[DFT (r2SCAN)] Sc₂MnZnC [P4/mmm, no. 123]: shear modulus of elasticity = 83.4 GPa, E = 198 GPa, Poisson's ratio (μ) = 0.19, D_calc = 4.64 g cm⁻³, incompressibility K = 106 GPa, universal anisotropy index A^U = 0.24